We ran transition-state theory on optB88-vdW//r2SCAN+rVV10 on the reaction Mo(CO)6 → Mo(CO)5* + CO* at a full inhibitor layer of acetic acid (bound by AcOH → C2H3O2* + ½ H2; 7.4 per nm²) on bare (110) face of tungsten (1.48 nm² cell, gas at 10 Pa) (remark: not checked against measurements; a structure isn't fully relaxed; from a constrained structure, not a true saddle; the inhibitors move aside, over an unknown barrier; with estimated vibrations) and found that its log10 of the rate constant of the reaction from the adsorbed state in s⁻¹ (250 °C) is -50.1.
When the reaction O-[C8H11O2Si]* + Hf(NMe2)4 → O-Hf(NMe2)3* + [C8H11O2Si]NMe2 (Hf(NMe2)4 = tetrakis(dimethylamido)hafnium) at a full inhibitor layer of trimethoxy(phenyl)silane (bound by SiPh(OMe)3 + H* → SiC8H11O2* + CH4O; 2.1 per nm²), less one molecule per cell, on a-SiO2 with a surface OH coverage of 4.1 per nm² (1.45 nm² cell, gas at 10 Pa) is calculated with transition-state theory on rev-vdW-DF2//r2SCAN+rVV10 (remark: not checked against measurements; from a constrained structure, not a true saddle; one patch of a glass that a learned potential made; the reference layer relaxed to a lower form; the slab has a lower form; with estimated vibrations), the log10 of the rate constant of the reaction from the adsorbed state in s⁻¹ (250 °C) is -0.3.
We ran transition-state theory on rev-vdW-DF2//r2SCAN+rVV10 on the reaction [C11H19O2]* + Ru(tmm)(CO)3 → [C11H19O2]Ru(tmm)(CO)2* + CO (Ru(tmm)(CO)3 = tricarbonyl(trimethylenemethane)ruthenium) at a full inhibitor layer of 2,2,6,6-tetramethyl-3,5-heptanedione (enol) (bound by Hthd + NH2* → C11H19O2* + NH3; 1.7 per nm²), less one molecule per cell, on a-Si3N4 with 4.3 NH2/nm² and 4.3 NH/nm² (1.16 nm² cell, gas at 10 Pa) (remark: not checked against measurements; an unconfirmed saddle; its edge-sharing tetrahedra may be unusually reactive; one patch of a glass that a learned potential made; the reference layer relaxed to a lower form; the slab has a lower form; with estimated vibrations) and found that its log10 of the rate constant of the reaction from the adsorbed state in s⁻¹ (250 °C) is -7.5.
We ran transition-state theory on rev-vdW-DF2//r2SCAN+rVV10 on the reaction [CHO2]* + Ru(tmm)(CO)3 → [CHO2]Ru(tmm)(CO)2* + CO (Ru(tmm)(CO)3 = tricarbonyl(trimethylenemethane)ruthenium) at a full inhibitor layer of HCOOH (bound by HCOOH → CHO2* + ½ H2; 7.6 per nm²) on bare Ru(0001) (1.57 nm² cell, gas at 10 Pa) (remark: not checked against measurements; an unconfirmed saddle; with estimated vibrations) and found that its log10 of the rate constant of the reaction from the adsorbed state in s⁻¹ (250 °C) is -9.5.